Calculated properties

At the rev-vdW-DF2 level, the band of the scissor of NH2 bonded to Si (2 modes per cell) at the reacting site after the step N-H* + SiMe3(NMe2) → N-SiMe3* + HNMe2 on dimerized Si(100)-(2×1) slab with one Si–NH2 and one Si–H bond per dimer (all Si–NH2 on the same side of the row) (in-plane cell area of 1.2 nm²) (remark: not checked against measurements; the product may have lower forms) shows an infrared intensity (per cell, field normal to the surface) of 9.5 km/mol.